DFT results

formula; space group; functional; distance to the next valence band [eV]
dirubidium carbonate; P21/c, No. 14; r²SCAN; 0.00
Tl4USe5; I4/m, No. 87; r²SCAN+rVV10; 0.00
TlAgRe2O8; C2/m; r²SCAN+rVV10; 0.12
(BBrCl2)(BCl3); Pm, No. 6; r²SCAN+rVV10; 0.36